Zn5Al (Amm2) was studied in r2SCAN meta-GGA, where its incompressibility equals 75 GPa.
Within r2SCAN meta-GGA, Mo2Ru3Ga (P4/mmm) is found to have an Im ε_inter at ħω = 3 eV of 26 and an Im ε_inter at ħω = 5 eV of 11.
Within r2SCAN+rVV10, Y3Te4 (C2/m) is found to have a D(EF) with spin-orbit interaction of 0.31 per eV per atom.
CdCl2-type cobalt chloride (R-3m) was studied in r2SCAN+U+rVV10, where its VB1–VB2 splitting in the spin channel of the VBM equals 0.00 eV.
La2Ni4Sn3Ge (P-4m2) was studied in r2SCAN meta-GGA, where its E_form equals -0.6 eV atom⁻¹.
Ti4GeSi (P4/mcc) was studied in r2SCAN meta-GGA, where its unscreened Drude plasma energy equals 3.10 eV, its lowest principal unscreened plasma frequency equals 2.48 eV, its lowest plasmon frequency equals 18.12 eV, its absorptance averaged over the solar spectrum in the opaque limit equals 44 %, its daylight transmittance of a 10 nm film equals 25 % and its hyperbolic spectral bandwidth Δ(ħω) equals 0.00 eV.
Ca2Ni4InSn3 (P-4m2) was studied in r2SCAN meta-GGA, where its nearest-neighbour Ni–Sn distance equals 2.49 Å, its nearest-neighbour Ni–In distance equals 2.58 Å and its nearest-neighbour Ca–Ni distance equals 3.28 Å.
YMgFe (Cmcm) was studied in r2SCAN meta-GGA, where its critical temperature for antiferromagnetic order equals 994 K, its mean-field estimate of the ordering temperature equals 1610 K, its TCW equals 1430 K, its magnon bandwidth W equals 868 meV and its maximum magnon propagation speed equals 37 km/s.